Computed values

Calculations on rhombohedral terbium iron borate (R32) with r2SCAN+U (remark: 4f levels left out; 4f moments left out) yield a gap slope with pressure of 15.3 meV/GPa, a theoretical gap slope with log volume of -2.67 eV, a theoretical least direct gap slope with log volume of -2.71 eV, a log moment slope with log volume of 0.04 and a hydrostatic bulk modulus of 175 GPa.

With r2SCAN+rVV10, we obtain for monoclinic Pb1 Rb2 S4 Sn2 (C2/m) a mean Bader charge (Rb) of 0.81 e, a mean Bader charge (Pb) of 1.06 e, a mean Bader charge (Sn) of 0.86 e and a mean Bader charge (S) of -1.10 e.